Computed values

Compound & Symmetry & Theory & Remark & Formation energy [eV per atom] \\
\hline
tetragonal LaScRh intermetallic & No. 129 & HSE & - & -0.7 \\
monoclinic CaPb$_2$MoO$_6$ (calcium lead molybdenum oxide) & No. 12 & DFT-LDA & doubtful: it includes the strain energy of another functional's geometry & -2.2 \\
orthorhombic SrSn$_2$ intermetallic & No. 62 & HSE & - & -0.5 \\
orthorhombic LaIBr$_2$ & No. 36 & vdW-DF3-opt2 & - & -2.2 \\
Be2MgHgSe4 & I-4 & WC & - & -0.7 \\
tetragonal Cd$_4$S$_2$SeTe & No. 115 & r²SCAN & - & -0.7 \\
TaWN & P4/nmm & TPSS & - & -0.8 \\
tetragonal HfZr$_2$NiRu$_2$ intermetallic & No. 107 & GGA-PBEsol & - & -0.6 \\
tetragonal TiNiGa intermetallic & No. 107 & GGA-PBEsol & - & -0.5 \\
Ca2Ga3Ge & Cm & r²SCAN & - & -0.5 \\
WRu2Ni & I4/mmm & PET-OMat-S (machine-learned potential) & - & 0.0 \\
orthorhombic Lu$_2$Sc$_2$S$_4$BrCl$_3$ & No. 42 & optB86b-vdW & doubtful: it includes the strain energy of another functional's geometry & -2.2 \\
hexagonal rhenium ditelluride & No. 194 & optB88-vdW & - & 0.2 \\
ZnInGaZrN4 & Pm & PET-OMAD-S (machine-learned potential) & - & -0.6 \\
NbHfTaC3 & Imm2 & DFT-LDA & - & -0.8 \\
rhombohedral FrBe$_2$BO$_3$F$_2$ & No. 155 & GGA-PBEsol & - & -2.8 \\